Simulation summary

PET-OMat-S (machine-learned potential) run on Pd3Au2Al (C2/m), neutral Au vacancy (site 3 of 3), 36-atom cell, from the pure elements finished: defect formation energy = 1.1 eV
r2SCAN+SOC run on rhombohedral ordered Cd0.625Zn0.375Se0.75Te0.25 (R3m, no. 160), neutral Cd-on-Te antisite (CdTe) (next to 4 Cd), 48 atoms per supercell, pure elements as reference (remark: doubtful: it includes the strain energy of another functional's geometry) finished: defect formation energy = 2.4 eV
PET-OMAD-S (machine-learned potential) run on La2AsSe (P4/mmm), neutral As vacancy, 32-atom cell, from the pure elements finished: defect formation energy = 2.9 eV
LDA run on cubic Co2Np (Fd-3m, no. 227), neutral Np vacancy (VNp), supercell of 24 atoms, under neptunium-rich conditions (remark: doubtful: it includes the strain energy of another functional's geometry) finished: defect formation energy = 2.1 eV
r2SCAN run on LaScTl2Se4 (P2/m), neutral La-on-Tl antisite (site 1 of 2), 32-atom cell, from the pure elements finished: defect formation energy = -1.1 eV
PBEsol run on trigonal MgS5TeZn5 (P3m1, no. 156), neutral S vacancy (VS) (site 1 of 5), 48 atoms per supercell, pure elements as reference finished: defect formation energy = 3.7 eV
PBEsol run on Ca3Ni6Cu2Al (C2/m), neutral Cu vacancy, 36-atom cell, from the pure elements finished: defect formation energy = 1.2 eV
vdW-DF3-opt2 run on orthorhombic ordered Si0.5Sn0.5 (Imm2, no. 44), neutral Sn vacancy (VSn) (site 3 of 5), supercell of 30 atoms, under tin-rich conditions (remark: doubtful: it includes the strain energy of another functional's geometry) finished: defect formation energy = 1.8 eV
PET-OMat-S (machine-learned potential) run on Na2BeGeSe4 (I-4), neutral Na vacancy (site 2 of 2), 32-atom cell, from the pure elements finished: defect formation energy = 2.3 eV
MS-PBEl run on tetragonal BiScSe (P4/nmm, no. 129), neutral O interstitial (O_i), 24 atoms per supercell, pure elements as reference (remark: doubtful: it includes the strain energy of another functional's geometry) finished: defect formation energy = -3.5 eV
PBEsol run on cubic Al6Cd4O12S (I-43m, no. 217), neutral Al vacancy (VAl), 46 atoms per supercell, pure elements as reference finished: defect formation energy = 13.5 eV
HSE06 run on Ti6ZnAs2 (P31m), neutral As vacancy, 54-atom cell, from the pure elements (remark: doubtful: it includes the strain energy of another functional's geometry) finished: defect formation energy = 4.9 eV
PET-OMat-S (machine-learned potential) run on tetragonal Mo5Ti2V (I4/mmm, no. 139), neutral Ti-on-Mo antisite (Ti_Mo) (next to 8 Mo), 32 atoms per supercell, pure elements as reference finished: defect formation energy = 0.2 eV
r2SCAN+D4 run on monoclinic Al3Ga4N5P2 (Cm, no. 8), neutral Al vacancy (VAl) (site 1 of 3), 28 atoms per supercell, pure elements as reference (remark: doubtful: it includes the strain energy of another functional's geometry) finished: defect formation energy = 4.1 eV
PBEsol run on hexagonal In3Zr5 (P63/mcm, no. 193), neutral Zr vacancy (VZr) (8-fold site), supercell of 32 atoms, under zirconium-rich conditions finished: defect formation energy = 2.4 eV
PET-MAD-S 1.6 (machine-learned potential) run on hexagonal ordered Hf2CSi0.5Ge0.5 (P-6m2, no. 187), neutral Hf vacancy (VHf) (site 2 of 2), 32 atoms per supercell, pure elements as reference finished: defect formation energy = 4.1 eV
r2SCAN+SOC run on monoclinic ordered In0.5Al0.5Sb (Pm, no. 6), neutral Al interstitial (Al_i), 48 atoms per supercell, pure elements as reference (remark: doubtful: it includes the strain energy of another functional's geometry) finished: defect formation energy = 2.4 eV
HSE06 run on La2Ni4AlP3 (P-4m2), neutral Al-on-P antisite (4-fold site), 30-atom cell, from the pure elements (remark: doubtful: it includes the strain energy of another functional's geometry) finished: defect formation energy = 0.7 eV
SG4 run on trigonal Hf2Se10TaZr2 (P-3m1, no. 164), neutral Hf interstitial (Hf_i), 45 atoms per supercell, pure elements as reference (remark: doubtful: it includes the strain energy of another functional's geometry) finished: defect formation energy = -1.1 eV
PET-OMAD-S (machine-learned potential) run on W2TiMoSe8 (Pmm2), neutral Se interstitial, 24-atom cell, from the pure elements (remark: doubtful: it includes the strain energy of another functional's geometry) finished: defect formation energy = 2.1 eV
PET-OMat-S (machine-learned potential) run on hexagonal AlTi3Zr2 (P-62c, no. 190), neutral Ti-on-Zr antisite (TiZr), 36 atoms per supercell, pure elements as reference finished: defect formation energy = 0.1 eV
PET-OMAD-S (machine-learned potential) run on monoclinic Ga3In3P2Sb4 (Cm, no. 8), neutral P vacancy (VP) (site 1 of 2), 36 atoms per supercell, pure elements as reference finished: defect formation energy = 1.3 eV
r2SCAN run on tetragonal ordered KLiSe0.5Te0.5 (P4mm, no. 99), neutral Te-on-Se antisite (TeSe), 48 atoms per supercell, pure elements as reference finished: defect formation energy = 0.4 eV
PET-OMat-S (machine-learned potential) run on CrV2WN4 (P-6m2), neutral N vacancy (next to 3 Cr and 3 V), 32-atom cell, from the pure elements finished: defect formation energy = 2.3 eV
PBEsol run on cubic Ba6PdSr2 (Fm-3m, no. 225), neutral N interstitial (N_i), 36 atoms per supercell, pure elements as reference (remark: doubtful) finished: defect formation energy = -1.0 eV
PBEsol run on rhombohedral CrS3Sc (R-3, no. 148), neutral Sc-on-Cr antisite (ScCr), 30 atoms per supercell, pure elements as reference finished: defect formation energy = -3.0 eV
r2SCAN run on triclinic CsH5O8P2 (P-1, no. 2), neutral O vacancy (VO) (site 8 of 8), 32 atoms per supercell, pure elements as reference finished: defect formation energy = 3.2 eV
SevenNet-0 (machine-learned potential) run on monoclinic CaO5TeZn (C2/c, no. 15), neutral Zn-on-Te antisite (ZnTe), 32 atoms per supercell, pure elements as reference finished: defect formation energy = 5.7 eV
SevenNet-l3i5 (machine-learned potential) run on tetragonal IrNi5Rh2 (I4/mmm, no. 139), neutral Ir vacancy (VIr), 32 atoms per supercell, pure elements as reference finished: defect formation energy = 1.0 eV
MACE-MPA-0 (machine-learned potential) run on RbNaTeBr6 (P312), neutral Rb interstitial, 27-atom cell, from the pure elements finished: defect formation energy = -2.8 eV
PBEsol run on Y4InS2 (P21/m), neutral Y vacancy (4-fold site), 28-atom cell, from the pure elements finished: defect formation energy = 2.7 eV
SOGGA run on monoclinic ordered Mg0.25Cd0.5Hg0.25S (Pm, no. 6), neutral H interstitial (H_i), 32 atoms per supercell, pure elements as reference (remark: doubtful: it includes the strain energy of another functional's geometry) finished: defect formation energy = 1.1 eV